First-principles data

Task: estimate the HSE06 result for KBiSn2O6 (space group R3).
Answer: calculated smallest direct gap 3.864 eV, shear modulus (Hill average) 72.68 GPa, Young's modulus (Hill average) 184.2 GPa, elastic constant C11 249.5 GPa, elastic constant C12 112.5 GPa and elastic constant C13 68.15 GPa

Q: What does r²SCAN give for ScAuIn$_5$ (space group P4/mmm) (-3% [001] uniaxial strain)?
A: The mean transverse strain is 1.115 %.